Computed values

Crystal	Symmetry	Method	Single-crystal elastic constant C44 [GPa]	Single-crystal elastic constant C55 [GPa]	Single-crystal elastic constant C66 [GPa]	Single-crystal elastic constant C15 [GPa]	Single-crystal elastic constant C25 [GPa]	Single-crystal elastic constant C35 [GPa]
CaTiSiO5	C2/c	DFT (r2SCAN)	53.9	106	72.0	47.2	8.3	-17.6